First-principles data

| Crystal | Symmetry | Case | Method | Remark | Highest optical phonon frequency at Γ [1/cm] |
|---|---|---|---|---|---|
| Na₂RbBiI₆ | Fm3̄m, #225 | - | DFT-PBEsol | without LO-TO splitting | 129 |
| Ga₄InN₅ | Immm, #71 | - | PET-OMat-S (machine-learned potential) | without LO-TO splitting | 604 |
| TaCrN₂ | P6̄, #174 | - | SevenNet-0 (machine-learned potential) | without LO-TO splitting | 554 |
| ScInN₂ | R3̄m, #166 | (0001) biaxial strain, ε = +1% | DFT-PBEsol | without LO-TO splitting | 568 |
| Ti₄CrFe₂Cu | R3m, #160 | - | SevenNet-0 (machine-learned potential) | without LO-TO splitting | 250 |
| Mg₂ZnO₃ | P3̄m1, #164 | -1% uniaxial strain parallel to [0001] | DFT (LDA) | without LO-TO splitting | 638 |
| rocksalt lanthanum monosulfide | Fm3̄m, #225 | (001) biaxial strain, ε = +1% | PET-OMat-S (machine-learned potential) | without LO-TO splitting | 254 |
| Sr₂ZrHfO₆ | Amm2, #38 | - | MACE-MPA-0 (machine-learned potential) | without LO-TO splitting | 783 |